Computed values

Within hybrid DFT (HSE06), a neutral Mg-on-Ag antisite (site 5 of 5) in Ba2MgAg7 (space group P-4m2) (30-atom cell) is found to have a near-Fermi-level density of states (DOS, window half-width ≈ 0.4 eV) of 0.380 states/eV per atom. Within DFT (r2SCAN), Ca3Cu3P2Sb (space group P-62m) is found to have a mean atomic volume of 18.9 Å³ per atom. Within DFT (PBEsol), a (001) thin film of TiCoGa<sub>2</sub> (about 9 Å thick (on the ordered crystal's own axes), with In for the outermost Ga) is found to have a workfunction of 3.96 eV. Within PET-OMAD-S (machine-learned potential), the neutral point defect V<sub>Cr</sub> in cubic Laves phase HfCr<sub>2</sub> (24-atom cell, Hf-rich) is found to have a formation enthalpy of 2.68 eV. Within PBEsol+DMFT, the (1 1 0) surface plane of full-Heusler TiMn<sub>2</sub>Ge (8.2 Å film) is found to have a computed energy band gap of 0.00 eV. AgLiMnAsTe<sub>4</sub> (space group I-4) was studied in AM05 (remark: doubtful: it includes the strain energy of another functional's geometry), where its ΔE<sub>f</sub> equals -0.05 eV atom⁻¹. Within DFT (r2SCAN), the (0 0 1) surface plane of NiCuTe (space group P4/nmm) (5.8 Å film) is found to have a workfunction of 4.47 eV. The point defect Zn<sub>Hg</sub> in CdHg<sub>2</sub>S<sub>3</sub> (space group C2) (1 in 8) was studied in HSE06+D3(BJ), where its computed largest E<sub>g</sub> near the Fermi energy equals 2.114 eV and its computed E<sub>LUMO</sub> − E<sub>HOMO</sub> equals 2.114 eV.